Calculated properties

Compound & Space group & Case & Functional & Result \\
\hline
skippenite (Bi2Se2Te) & R-3m & +1.5% biaxial strain in the (0001) plane & r²SCAN+D3(BJ) & strain energy 3.360 meV/atom; average in-plane stress (tensile positive) 1.146 GPa \\
NaMgBN2 & I-4m2 & -2.25% uniaxial strain along [001], other dimensions held & DFT (r2SCAN) & strain energy 2.723 meV/atom; tension-positive uniaxial stress -2.616 GPa \\
brookite (titanium dioxide) & - & +6.75% shear strain between [100] and [001] & DFT (r2SCAN) & strain energy 16.60 meV/atom; shear stress τ 7.317 GPa \\
tetragonal SrCuSeF & P4/nmm & +2% uniaxial strain along [110] & AM05 & strain energy 1.190 meV/atom; tension-positive uniaxial stress 1.200 GPa \\
Ga3AlN2P2 & Cm & +1.5% uniaxial strain along [010], other dimensions held & DFT (PBEsol) & strain energy 2.318 meV/atom; tension-positive uniaxial stress 3.222 GPa \\
Ga3Al3P2Sb4 & P3m1 & -1.5% uniaxial strain along [11-20] & DFT-LDA & strain energy 1.525 meV/atom; tension-positive uniaxial stress -1.347 GPa \\
NiAs-type BaO & P63/mmc & +1.2% uniaxial strain along [1-100] & WC & strain energy 0.732 meV/atom; tension-positive uniaxial stress 0.960 GPa \\
PtS & P42/mmc & +1.5% shear strain between [001] and [100] & PET-OMat-S (machine-learned potential) & strain energy 0.469 meV/atom; shear stress τ 0.503 GPa \\
monoclinic ordered Cd$_{0.75}$Zn$_{0.25}$S$_{0.75}$Te$_{0.25}$ & Pm & -1% biaxial strain in the (010) plane & DFT (PBEsol) & strain energy 1.333 meV/atom; average in-plane stress (tensile positive) -0.834 GPa \\
quicklime & - & -1.6% uniaxial strain along [110] & DFT (PBEsol) & strain energy 2.299 meV/atom; tension-positive uniaxial stress -3.179 GPa \\
MgTe & Fm-3m & +1.5% biaxial strain in the (111) plane & DFT (PBEsol) & strain energy 3.516 meV/atom; average in-plane stress (tensile positive) 1.442 GPa \\
cubic antiperovskite Sr$_{3}$SnO & - & +1.2% biaxial strain in the (001) plane & DFT (r2SCAN) & strain energy 2.556 meV/atom; average in-plane stress (tensile positive) 1.218 GPa \\
orthorhombic Cu$_{2}$ZnSiS$_{2}$Se$_{2}$ & Fmm2 & -2% biaxial strain in the (001) plane & DFT (PBEsol) & strain energy 4.782 meV/atom; average in-plane stress (tensile positive) -2.039 GPa \\
Sr2SiF8 & C2/m & +1% uniaxial strain along [001] & DFT (r2SCAN) & strain energy 0.501 meV/atom; tension-positive uniaxial stress 1.128 GPa \\
tetragonal barium tungstate & - & -3% biaxial strain in the (001) plane & DFT (r2SCAN) & strain energy 11.38 meV/atom; average in-plane stress (tensile positive) -3.741 GPa \\
monoclinic HPbSeCl & C2/m & -1.5% biaxial strain in the (001) plane & rVV10 & strain energy 0.301 meV/atom; average in-plane stress (tensile positive) -0.146 GPa \\